Compound & Space group & Case & Method & Remark & Result \\
\hline
wurtzite ZnO & P63mc & +1.5% biaxial strain in the (0001) plane & BLYP & - & energy relative to the unstrained cell 3.340 meV/atom; mean in-plane stress, positive in tension 3.116 GPa \\
MgNiZn & Imma & -2.25% strain along [100], no Poisson relaxation & SevenNet-l3i5 (machine-learned potential) & - & energy relative to the unstrained cell 3.589 meV/atom; uniaxial stress, positive in tension -3.617 GPa \\
CoNiGeSi & Pmm2 & +2.4% biaxial strain in the (010) plane & PET-OMat-S (machine-learned potential) & doubtful: it relaxed to a cell whose proportions differ from the given one's by over 8% & energy relative to the unstrained cell 5.252 meV/atom; mean in-plane stress, positive in tension 2.861 GPa \\
GeTaVS$_{6}$ & - & free-standing 2D crystal, uniaxially strained in-plane by +3%, normal to a shortest lattice vector & PET-OMAD-S (machine-learned potential) & - & energy relative to the unstrained cell 0.010 meV/atom; uniaxial stress, positive in tension 1.107 N/m \\
In$_{6}$SbAs$_{5}$ & P3m1 & uniaxially strained by -1% along [0001] & DFT-PBE & - & energy relative to the unstrained cell 0.801 meV/atom; uniaxial stress, positive in tension -0.795 GPa \\
WO3 & P-421m & -0.75% biaxial strain in the (001) plane & DFT-PBE & - & energy relative to the unstrained cell 1.074 meV/atom; mean in-plane stress, positive in tension -1.575 GPa \\
MgCd$_{3}$Cu$_{2}$O$_{6}$ & P3m1 & biaxially strained by +0.8% in the (0001) plane & PET-OMat-S (machine-learned potential) & - & energy relative to the unstrained cell 0.647 meV/atom; mean in-plane stress, positive in tension 0.921 GPa \\
BaTiO3 & Pm & +1.5% biaxial strain in the (001) plane & CHGNet 0.3.0 (machine-learned potential) & - & energy relative to the unstrained cell 2.924 meV/atom; mean in-plane stress, positive in tension 1.229 GPa \\
ZrSi$_{2}$O$_{6}$ & C222 & uniaxially strained by -1% along [010] & DFT-PBEsol & - & energy relative to the unstrained cell 0.422 meV/atom; uniaxial stress, positive in tension -0.675 GPa \\
rhombohedral perovskite CsGeBr$_{3}$ & - & biaxially strained by +2% in the (0001) plane & PET-OMAD-S (machine-learned potential) & - & energy relative to the unstrained cell 2.157 meV/atom; mean in-plane stress, positive in tension 0.486 GPa \\
MgHgZnTe$_{3}$ & Imm2 & uniaxially strained by -2% along [010] & PET-OMAD-S (machine-learned potential) & - & energy relative to the unstrained cell 1.667 meV/atom; uniaxial stress, positive in tension -0.825 GPa \\
InAuS$_{3}$ & Cc & biaxially strained by +1.5% in the (001) plane & DFT-PBEsol & - & energy relative to the unstrained cell 1.013 meV/atom; mean in-plane stress, positive in tension 0.664 GPa \\
NbMo$_{2}$Se$_{4}$ & C2/m & +3% strain along [001], no Poisson relaxation & SevenNet-l3i5 (machine-learned potential) & - & energy relative to the unstrained cell 4.791 meV/atom; uniaxial stress, positive in tension 2.350 GPa \\
LiTiWO5 & Amm2 & +1.5% uniaxial strain along [001], other dimensions held & DFT-PBEsol & - & energy relative to the unstrained cell 1.178 meV/atom; uniaxial stress, positive in tension 2.683 GPa \\
ZnSiN2 & P3m1 & -1.2% biaxial strain in the (0001) plane & AM05 & - & energy relative to the unstrained cell 4.354 meV/atom; mean in-plane stress, positive in tension -5.012 GPa \\
Ga₄TeSeS₂ & P3m1 & (0001) biaxial strain, ε = -1.2% & PBE+D3(BJ) & - & energy relative to the unstrained cell 2.676 meV/atom; mean in-plane stress, positive in tension -1.399 GPa \\
Ga$_{4}$SeS$_{3}$ & P3m1 & +1.5% biaxial strain in (0001), no Poisson relaxation & PET-OMat-S+D3(BJ) (machine-learned potential) & - & energy relative to the unstrained cell 4.149 meV/atom; mean in-plane stress, positive in tension 1.907 GPa \\
NbVO$_{5}$ & Pmn2$_{1}$ & -3% strain along [010], no Poisson relaxation & DFT-PBE & - & energy relative to the unstrained cell 5.103 meV/atom; uniaxial stress, positive in tension -4.028 GPa \\
GaAlNAs & P3m1 & biaxially strained by -1% in the (0001) plane & PET-MAD-S 1.6 (machine-learned potential) & - & energy relative to the unstrained cell 1.981 meV/atom; mean in-plane stress, positive in tension -1.889 GPa \\
SnGeO$_{4}$ & I$\bar{4}$m2 & uniaxially strained by +2.4% along [001] & DFT-r2SCAN & - & energy relative to the unstrained cell 3.211 meV/atom; uniaxial stress, positive in tension 3.736 GPa \\
MgZnO$_{2}$ & Cm & uniaxially strained by +1.5% along [001] & SevenNet-0 (machine-learned potential) & - & energy relative to the unstrained cell 1.000 meV/atom; uniaxial stress, positive in tension 1.750 GPa \\
alpha-BeCl$_{2}$ & - & biaxially strained by +1% in the (100) plane & MACE-MPA-0+D3(BJ) (machine-learned potential) & - & energy relative to the unstrained cell 0.623 meV/atom; mean in-plane stress, positive in tension 0.428 GPa \\
Ca₂SeSO₆ & Pmn2₁, No. 31 & (001) biaxial strain, ε = +2.4% & DFT-PBE & - & energy relative to the unstrained cell 2.908 meV/atom; mean in-plane stress, positive in tension 1.401 GPa \\
Na$_{4}$LiF$_{5}$ & I4/mmm & +2% biaxial strain in (001), no Poisson relaxation & PET-MAD-S 1.6 (machine-learned potential) & - & energy relative to the unstrained cell 3.762 meV/atom; mean in-plane stress, positive in tension 2.469 GPa \\